First-principles data

Co at the coincidence interface of Rh(111) with Ti(0001), substituting on the most open Rh site, one solute atom per 1.00 nm², matched at 16:13 surface cells, rotated by 13.9°, Ti strained by 1.6% and 1.6%; r²SCAN (remark: not checked against measurements; an idealized interface, with no sites tried inside the Ti; a lower structure may exist); segregation energy from a substitutional site in bulk Rh (negative if bound) 0.34 eV
tin impurity at the CSL Σ3 (111)[1$\bar{1}$0] symmetric tilt boundary in face-centred cubic rhodium, Rh substitutional site, 2.2 Å off the boundary plane, 1 solute/0.75 nm²; r²SCAN (remark: this method missed its lab check); segregation energy from a substitutional site in bulk Rh (negative if bound) -0.04 eV
tantalum at the coincidence-lattice interface of rhodium (111) with the titanium-terminated (111) face of TiN, solute at the most open of the Rh sites, 1.00 nm² of interface per solute, matching 16:13 surface unit cells, rotated 13.9°, TiN at -0.4% and -0.4% strain; r²SCAN (remark: not checked against measurements; an idealized interface, with no sites tried inside the TiN); segregation energy from a substitutional site in bulk Rh (negative if bound) 1.60 eV
Zn at the Rh/TaN coincidence phase boundary, (111) plane of Rh against the Ta-terminated (0001) plane of WC-type TaN, interfacial solute density of one atom per 1.00 nm², 16:13 surface cells in coincidence at 13.9°, TaN side strained by 1.5% and 1.5%; RPBE (remark: not checked against measurements; an idealized interface, with no sites tried inside the TaN); segregation energy from a substitutional site in bulk Rh (negative if bound) (most stable site) -0.16 eV